{"formula": "Ba3Au2In7", "sg": "C2/m", "case": "neutral Ba vacancy (16-fold site), 36-atom cell, from the pure elements", "xc": "r²SCAN", "remark": "doubtful: it includes the strain energy of another functional's geometry", "defect formation energy [eV]": 2.02}
{"formula": "SrAg4Zn", "sg": "No. 156", "case": "substitutional yttrium impurity at the strontium site (Y_{Sr}), site fraction 1/9", "xc": "r²SCAN", "N(E) within ~0.4 eV of E_F [states/eV per atom]": 0.386}
{"formula": "In2Ga4As3Sb3", "sg": "No. 157", "case": "substitutional aluminum impurity at the indium site (Al_{In}), site fraction 1/6", "xc": "GAM", "remark": "doubtful: it includes the strain energy of another functional's geometry", "substitution energy [eV]": 0.85}
{"formula": "ScCoP", "sg": "No. 62", "xc": "vdW-DF-cx", "N(E) within ~0.4 eV of E_F [states/eV per atom]": 0.704}
{"formula": "(1 1 0) LaYAgZn surface", "sg": "No. 216", "case": "12.9 Å thick layer", "xc": "LDA", "remark": "doubtful: it includes the strain energy of another functional's geometry", "surface energy γ [J/m2]": 1.02}
{"formula": "Cs3IrO4", "sg": "No. 139", "case": "substitutional chlorine impurity at the oxygen site (Cl_{O}), site fraction 1/16", "xc": "HISS", "calculated largest energy gap near the Fermi level [eV]": 1.864, "calculated energy separation between the highest filled and lowest empty states [eV]": 1.864, "net spin magnetic moment per cell [Bohr magnetons]": 7, "highest spin moment of any atom [Bohr magnetons]": 0.858}
{"formula": "Ca2Ir4InGe3", "sg": "No. 21", "case": "substitutional platinum impurity at the iridium site (Pt_{Ir}) (site 1 of 3), site fraction 1/12", "xc": "BLYP", "remark": "doubtful: it includes the strain energy of another functional's geometry", "substitution energy [eV]": -0.16}
{"formula": "CsAgS3", "sg": "No. 15", "xc": "PBEsol", "directional harmonic mean hole mass ⟨1/m_h*⟩⁻¹ [mₑ]": 1.324}
{"formula": "(10-10) Sr2Ni3 surface", "sg": "No. 164", "case": "14.0 Å thick layer", "xc": "PBEsol", "vacuum work function [eV]": 2.91}
{"formula": "(0 0 1) AgCu2Al surface", "sg": "No. 59", "case": "14.0 Å thick layer", "xc": "r²SCAN", "calculated band-gap energy [eV]": 0.00}
{"formula": "Sr2Mg6Sn3", "sg": "P-62m", "case": "(10-10) surface, 14.9 Å film", "xc": "r2SCAN+rVV10", "vacuum work function [eV]": 3.40}
{"formula": "(11-20) In5NP4 surface", "sg": "No. 160", "case": "8.1 Å thick layer", "xc": "r²SCAN", "mean NN distance [Å]": 2.403, "film thickness (nucleus to nucleus) [Å]": 6.864, "separation of the closest pair of atoms [Å]": 2.080}
{"formula": "(11-20) Sc2In3N5 surface", "sg": "No. 160", "case": "7.0 Å thick layer", "xc": "r2SCAN+D3(BJ)-ATM+SOC", "remark": "doubtful: it includes the strain energy of another functional's geometry", "surface energy γ [J/m2]": 1.74}
{"formula": "HfWPd2Si2", "sg": "No. 31", "xc": "optB86b-vdW", "N(E) within ~0.4 eV of E_F [states/eV per atom]": 0.496}
{"formula": "Ba2ZnGa3Al4", "sg": "P-4m2", "case": "neutral Al-on-Ga antisite (4-fold site), 30-atom cell, from the pure elements", "xc": "r2SCAN+SOC", "remark": "doubtful: it includes the strain energy of another functional's geometry", "defect formation energy [eV]": 0.30}
{"formula": "(10-10) ZrCoZn surface", "sg": "No. 189", "case": "17.6 Å thick layer", "xc": "PBEsol", "N(E) within ~0.2 eV of E_F [states/eV per atom]": 0.835}
{"formula": "(1 0 0) Ti5Cu surface", "sg": "No. 65", "case": "4.0 Å thick layer", "xc": "r²SCAN", "N(E) within ~0.2 eV of E_F [states/eV per atom]": 1.348}
{"formula": "(1 1 1) CaF2-type uranium dinitride surface", "case": "15.1 Å thick layer", "xc": "LDA+SOC", "ionization potential [eV]": 5.64}
{"formula": "zirconium disulfide", "sg": "No. 166", "case": "freestanding sheet, 5 ML", "xc": "optB86b-vdW", "directional harmonic mean hole mass ⟨1/m_h*⟩⁻¹ [mₑ]": 2.102}
{"formula": "Nb5Ir4Zn", "sg": "No. 123", "case": "substitutional vanadium impurity at the niobium site (site 2 of 3), site fraction 1/20", "xc": "r²SCAN", "lattice constant a [Å]": 2.854, "c [Å]": 19.35, "mean distance between the dopant and its 12 nearest neighbours [Å]": 2.780, "atomic volume change ΔΩ/Ω_0 [%]": -0.632}
{"formula": "silver(II) hexafluoroantimonate", "sg": "No. 2", "case": "freestanding sheet, 2 ML", "xc": "r2SCAN+D4", "vacuum work function [eV]": 9.88}
{"formula": "(0001) NiCu2 surface", "sg": "No. 164", "case": "18.4 Å thick layer", "xc": "LDA", "remark": "doubtful: it includes the strain energy of another functional's geometry", "surface energy γ [J/m2]": 1.87}
{"formula": "Li2MgIn", "sg": "No. 225", "xc": "r²SCAN", "lattice constant a [Å]": 6.674}
{"formula": "SrCu2O2", "sg": "No. 141", "case": "substitutional platinum impurity at the copper site (Pt_{Cu}), site fraction 1/12", "xc": "HSE06", "calculated largest energy gap near the Fermi level [eV]": 1.484, "calculated energy separation between the highest filled and lowest empty states [eV]": 0.830, "net spin magnetic moment per cell [Bohr magnetons]": 1, "highest spin moment of any atom [Bohr magnetons]": 0.269, "measured": "undoped SrCu2O2 (tetragonal, I41/amd): optical gap = 3.3 eV (direct, approximate)"}
{"formula": "SnGeO3", "sg": "P21/c", "xc": "r²SCAN", "remark": "doubtful: it includes the strain energy of another functional's geometry", "ΔE_f [eV atom⁻¹]": -1.58}
{"formula": "Ga3Al2N3As2", "sg": "No. 160", "case": "substitutional tin impurity at the arsenic site (Sn_{As}) (next to 4 Ga), 25% Sn doping", "xc": "r²SCAN", "lattice constant a [Å]": 3.357, "c [Å]": 47.58, "mean distance between the dopant and its 4 nearest neighbours [Å]": 3.171, "atomic volume change ΔΩ/Ω_0 [%]": 2.114}
{"formula": "Ca2Co4Ga5Ge", "sg": "No. 8", "case": "middle dopant pair", "xc": "PET-MAD-S 1.6 (machine-learned potential)", "pair binding energy (negative = bound) [eV]": -0.185}
{"formula": "Y3GeTe2", "sg": "No. 12", "case": "substitutional scandium impurity at the yttrium site (Sc_{Y}) (site 2 of 2), site fraction 1/18", "xc": "r²SCAN", "substitution energy [eV]": 0.63}
{"formula": "C11b Cr2Al", "sg": "No. 139", "case": "substitutional cadmium impurity at the aluminum site (Cd_{Al}), site fraction 1/9", "xc": "rev-vdW-DF2", "N(E) within ~0.4 eV of E_F [states/eV per atom]": 0.793}
{"formula": "MgGa2SnN4", "sg": "No. 121", "xc": "r²SCAN", "lattice constant a [Å]": 4.647, "c [Å]": 9.337}
{"formula": "(1 1 0) MnAuAg surface", "sg": "No. 107", "case": "4.7 Å thick layer", "xc": "r2SCAN+rVV10", "magnetization M [Bohr magnetons per atom]": 1.51}
{"formula": "(10-11) SrAs2O6 surface", "sg": "No. 193", "case": "3.9 Å thick layer", "xc": "PBEsol", "calculated E_g^dir [eV]": 3.406}